When Mo3WO12 (P1) is calculated with GGA-PBEsol (remark: doubtful), the mean distance to the nearest neighbour is 1.767 Å.
When zinc-blende SiGe(110) surface (slab thickness 7.9 Å, H-passivated) is calculated with r2SCAN+rVV10, the electron affinity is 3.27 eV.
When the (110) surface of HfSnS4 (Imma) (10.2 Å film) is calculated with HSE06@PBE, the ionization potential is 6.83 eV.
We ran PBEsol+D3(BJ)+SOC on a 2D sheet of S1 Sn1 Te1 (P3m1, No. 156) (2-layer-thick film) and found that its density of states within about 0.2 eV of the Fermi level is 0.337 states/eV per atom.
We ran PBE+D3(BJ) on the Sb_Ta defect in Mo1 S4 Ta1 (P-6m2, No. 187) (x_Sb = 25%) and found that its density of states within about 0.4 eV of the Fermi level is 0.216 states/eV per atom.
We ran LDA on Cu1 Mg1 O2(001) surface (I41/amd, No. 141) (film thickness 6.8 Å) and found that its density of states within about 0.2 eV of the Fermi level is 0.365 states/eV per atom.
We ran HSE06 on Tl3NSe3 (R3m) and found that its calculated band gap is 0.71 eV.
We ran GGA-PBEsol on the (11-20) surface of rhombohedral LaAlO3 (R-3c) (5.4 Å film) and found that its surface energy is 1.29 J/m².
When the (001) surface of high-temperature clinoenstatite (MgSiO3) (C2/c) (9.9 Å film) is calculated with GGA-PBEsol (remark: doubtful: it includes the strain energy of another functional's geometry), the surface energy is 1.22 J/m².
When antifluorite Be2B (Fm-3m) is calculated with MS2, the density of states within about 0.4 eV of the Fermi level is 0.243 states/eV per atom.
We ran GGA-PBE on the (001) surface of orthorhombic Ag2SO4 (Fddd) (6.1 Å film) and found that its mean distance to the nearest neighbour is 1.707 Å, its distance between the film's outermost nuclei is 5.126 Å and its shortest distance between two atoms is 1.492 Å.
When cubic indium nitride(110) surface (film thickness 5.4 Å) is calculated with LDA (remark: doubtful: it includes the strain energy of another functional's geometry), the surface energy is 1.60 J/m².
We ran PBE+D3(BJ) on hexagonal lithium peroxide and found that its formation energy is -1.50 eV per atom. In experiments on it, the formation enthalpy is -1.639 eV/atom (298 K).
When Cu substituting for Mn in Rb2MnS2 (Ibam) (1 in 6) is calculated with GGA-PBE (remark: not the ground state), the substitution energy is 0.78 eV.
We ran HSE06@PBE on Cs3 F2 H1(001) surface (Immm, No. 71) (film thickness 12.8 Å) and found that its electron affinity is 0.64 eV.
We ran GGA-PBEsol on the (101) surface of BaZn2P2 (I4/mmm) (3.8 Å film) and found that its mean distance to the nearest neighbour is 2.482 Å, its distance between the film's outermost nuclei is 2.262 Å and its shortest distance between two atoms is 2.325 Å.